| Formula | Symmetry | Functional | min. internuclear distance [Å] |
|---|---|---|---|
| BiSb₃S₂Te₄ | No. 8 | DFT-LDA | 2.600 |